Formula & Space group & Case & Theory & Remark & Result \\
\hline
a-In-Ga-O (cation ratio In:Ga = 1:5) & - & O atom (bonded to 3 Ga at 1.85 to 1.89 Å), quenched structure 1, no defects & HSE06 on r2SCAN geometries & such values missed their lab check; a learned potential made the glass & NQCC C_Q for ¹⁷O 5.91 MHz \\
InGaZnO4 & P2/m & Zn on In's site, with its cations ordered, on the In site with 6 O neighbours at a mean 2.19 Å, net spin 1 μB at charge 0 and 0 μB at charge -1, in a metastable form at charge -1 & HISS & such values missed their lab check & emission FWHM at 0 K for electron capture in charge state 0 0.50 eV \\
rhodium on the aluminum sublattice at the asymmetric Σ75 boundary between (3 -4 0) and (2 -11 10) grains of CsCl-type RhAl misoriented by 52.2° & - & lowest-energy configuration found, 3.01 antisites/nm² & DFT (r2SCAN) & not checked against measurements & avg. segregation energy per anti-site atom (ref. substitutional site in bulk RhAl, negative = attractive) -1.41 eV \\
V_O in a-In-Ga-Zn-O (In:Ga:Zn = 1:1:2) & - & model 3 (162 atoms/cell) & DD-PBE0 + transition-state theory with r2SCAN prefactors & a learned potential made the glass; not checked against measurements & Arrhenius Ea of defect diffusivity D, charge +2, 100–400 °C 1.61 eV; base-10 logarithm of the diffusivity prefactor D0 in cm²/s in the +2 charge state, 100–400 °C 0.4 \\
SiCl3 on Ni(111) & - & - & r2SCAN+rVV10//rev-vdW-DF2 & the same calculation in rev-vdW-DF2 missed its lab check & ΔEf (vs. HCl(g), SiH4(g), H2(g)) -4.07 eV \\
Ta(NH)F4* dissociation to TaNF4* + H* over ε-TaN(10-11) with N termination & - & - & RPBE//rev-vdW-DF2 & this method puts whole depositions too far uphill & energy of reaction with all species adsorbed separately -0.91 eV \\
Si substituting for Ni at the coincidence interface of Si-terminated NiSi2(111) with Ta-terminated WC-type TaN(0001) & - & 7:12 surface-cell coincidence at 10.9° rotation, TaN strained by -1% and -1%, one antisite atom per 0.88 nm² & RPBE & not checked against measurements; an idealized interface, with no sites tried inside the TaN & minimum segregation energy over all sites, relative to a substitutional site in bulk NiSi2 (negative if bound) -0.96 eV \\
CCCC adsorbed on Ru(10-11) & - & - & r2SCAN+rVV10//rev-vdW-DF2 & the same calculation in rev-vdW-DF2 missed its lab check & formation energy (reference species: CH4(g), H2(g)) 5.84 eV \\
HfI3 adsorbed on Si-terminated HfSi(210) (axes b < c < a) & - & - & optB88-vdW//rev-vdW-DF2 & the same calculation in rev-vdW-DF2 missed its lab check on binding energies & free energy of adsorption with harmonic vibrational contributions at 200 °C and 10 Pa -2.94 eV; free energy of adsorption with harmonic vibrational contributions at 300 °C and 10 Pa -2.66 eV; free energy of adsorption with harmonic vibrational contributions at 400 °C and 10 Pa -2.37 eV \\
amorphous mixed oxide of indium, gallium and zinc in the atomic proportions 3:1:2 & - & O atom (neighbours In at 2.09 Å (which has 5 O), In at 2.16 Å (6 O), In at 2.19 Å (6 O); 3.59 Å from the defect) at an O vacancy (charge +2; the missing O was bonded to 2 In and 1 Ga; nearest metals Ga at 2.4 Å, In at 2.6 Å, Ga at 3.2 Å, In at 3.3 Å and Zn at 3.4 Å) & LAK ΔSCF on r2SCAN geometries & not checked against measurements; a learned potential made the glass; without the cell's charged background, about 0.2 eV higher per unit of positive charge & O 1s core-level binding energy shift relative to the O average in the defect-free film -0.11 eV \\
bare Cu(111) & - & reaction HfCl4 → HfCl3* + Cl* at a full inhibitor layer of hexafluoroacetylacetone (enol) (bound by Hhfac → C5HO2F6* + ½ H2; 2.7 per nm²), 1.48 nm² cell & r2SCAN+rVV10 & not checked against measurements; the inhibitors move aside, over an unknown barrier & ΔE_rxn (separated reactants → adsorbed products) -1.38 eV \\
silicon (100) (clean p(2×2) asymmetric-dimer starting surface, HBr uptake 5.1 nm⁻²) & - & recoil ejection of Br from the surface, outermost Br atom with 1 Br-Si bond to the surface, recoil along the outward surface normal, 1.18 nm² cell, 0 K & r2SCAN molecular dynamics & this method missed its lab check on differences between elements' cohesive energies & energy threshold for recoil-induced ejection (E_thr) 4.94 eV; recoil threshold energy normalised by the frozen-atom removal energy 1.34 \\
Rh & Fm-3m & free-standing 2.2 nm thick (111) film, 10 atomic layers, 300 K, current along [1-21] & PBEsol on rescaled r2SCAN geometries & not checked against measurements; functionals differ widely on its moments & ballistic conductance divided by width (Gb/W) 52.4 G₀/nm; ballistic conductance per unit area 1.86 ×10¹⁵ S/m²; ballistic conductance per unit area normalised by its bulk value 0.801; conductivity normalised by its bulk value at the same constant τ 0.660 \\
lanthanum and phosphorus co-doped Hf0.5Zr0.5O2, monoclinic P21/c polymorph, 6.25% and 6.25% of cation sites respectively & - & fully relaxed, single Hf14Zr14La2P2O64 SQS & r2SCAN+rVV10 & not checked against measurements & min(apc, bpc, cpc) 5.184 Å; intermediate pseudo-cubic cell parameter 5.187 Å; longest cell edge in the pseudocubic setting 5.377 Å \\
self-trapped hole center in the peroxide configuration (q = +2) in amorphous In-Ga-Zn oxide (3:2:1 cation ratio) & - & on atoms within a few Å of an O site at the top of the valence band, originally bonded to Zn at 1.90 Å, Ga at 1.90 Å, Zn at 1.97 Å, In at 2.18 Å & DD-PBE0 & a learned potential made the glass; not checked against measurements, and a related check on crystals missed; one site in one model & transition level (0/+2) below Ec 1.89 eV; transition level (0/+2) above Ev 1.35 eV \\
clean GaAs(001)-c(4×4)β surface & - & reaction Si2H6(g) → SiH3* + SiH3* (dissociative adsorption) at the two atoms of one dimer (bare As and bare As), for the centre dimer of a block in a cell of 1.28 nm² & rev-vdW-DF2//r2SCAN+rVV10 & not checked against measurements & reactant adsorption energy (negative if bound) -0.32 eV \\